Task: estimate the HSE result for the zinc-blende aluminum phosphide(100) surface (terminated by half a layer of Al over P, from the bulk band edges).
Answer: ionization energy 5.95 eV

Task: estimate the r²SCAN+rVV10 result for Zn at infinite dilution in zinc-blende mercury telluride (remark: it replaces Hg; with a chemical potential of -0.32 eV for the replaced atom).
Answer: heat of solution from its element -0.97 eV

Q: What does r²SCAN give for a neutral missing Ho atom (VHo) in monoclinic Ho5S7 (space group C2/m) (site 4i at 0.11 0 0.42, Ho-rich)?
A: The formation energy is 2.91 eV.

Q: What does r²SCAN give for a dilute O solute on B's site in Cr2B (space group I4/mcm) (remark: with a chemical potential of -0.85 eV for the replaced atom)?
A: The heat of solution from its element is 0.30 eV.

Task: estimate the HSE result for Be on the Al site (BeAl) in 4H-aluminum nitride (site 2b at 1/3 2/3 0.25) (remark: further charges may be stable).
Answer: transition level above valence band (0/-1) 1.10 eV and transition level below conduction band (0/-1) 4.21 eV

Q: What does r²SCAN give for the orthorhombic BiSc4S2(001) surface (space group Cmcm) (terminated by half a layer of ScBi over Sc)?
A: The work function is 3.61 eV.

Task: estimate the r²SCAN with HSE06 band edges result for a missing S atom (VS) in orthorhombic ZnY2S4 (space group Pnma) (site 8d at 0.17 0.52 0.25, in the growth that favours it most) (remark: further charges may be stable).
Answer: formation energy with Fermi level at valence band top (charge +2) -1.89 eV, formation energy with Fermi level at valence band top (charge +1) 0.23 eV and formation energy with Fermi level at valence band top (charge 0) 2.13 eV

Task: estimate the r²SCAN+U+rVV10 result for the tetragonal CoCs3Cl5(110) surface (space group I4/mcm) (terminated by half a layer of Cs2Cl2 over Cs).
Answer: surface energy 0.32 J/m²

Task: estimate the HSE result for a N–S defect pair (NP–SP) in cubic gallium phosphide (remark: the host may rearrange around N_P–S_P(-1)).
Answer: binding energy (positive if they attract) (N_P(0) + S_P(+1) + 2 e⁻ → N_P–S_P(-1)) 0.71 eV

Q: What does PBE0 give for a Cl–Li defect pair (ClO–LiGa) in monoclinic gallium oxide?
A: The transition level above valence band (+1/0) is 1.42 eV and the transition level above valence band (0/-1) is 1.70 eV.

Q: What does HSE give for GeTeSe (space group P21/m)?
A: The calculated layer band gap is 0.43 eV.

Task: estimate the HSE result for the triclinic C5H10N7NaO2(101) surface (space group P-1) (terminated by H2O over N, from the bulk band edges).
Answer: ionization energy 7.66 eV